Computed values

Calculations on RuCoCuAl (P4mm) (+4.5% shear strain between [001] and [110]) with rev-vdW-DF2 yield a density of states N(E) averaged over approximately E_F ± 0.2 eV of 1.219 states/eV per atom, an average Fermi velocity of 2.532 10⁵ m/s, an electron spin polarization in an energy window around E_F of -35.75 % and a largest atomic spin magnetic moment of 0.966 Bohr magnetons.
With BEEF-vdW, we obtain for FeCo2Ge4 (iron cobalt germanide) (C2/m, no. 12) a density of states N(E) averaged over approximately E_F ± 0.2 eV of 0.484 states/eV per atom, an electron spin polarization in an energy window around E_F of -23.70 % and a largest atomic spin magnetic moment of 0.396 Bohr magnetons.
With optPBE-vdW, we obtain for Mn4FeGa intermetallic (C2/m, no. 12) (remark: doubtful) a density of states N(E) averaged over approximately E_F ± 0.2 eV of 0.951 states/eV per atom, an electron spin polarization in an energy window around E_F of -7.75 % and a largest atomic spin magnetic moment of 1.938 Bohr magnetons.
Calculations on cobalt(III) selenide (P2_1/m, no. 11) with r2SCAN meta-GGA yield a density of states N(E) averaged over approximately E_F ± 0.2 eV of 0.362 states/eV per atom.